First-principles data

monoclinic Nb2WMo6 (C2/m) by GAM → calculated band gap 0.00 eV
trigonal Mg2Sc2S3Te2 (P-3m1) by HSE12 → calculated band gap 2.68 eV